Calculated properties

CCC(C)O(ads) → CCO(ads) + C2(ads) on Ru(10-11) by RPBE//rev-vdW-DF2 (remark: not checked against measurements) => ΔrE for separately adsorbed species -0.47 eV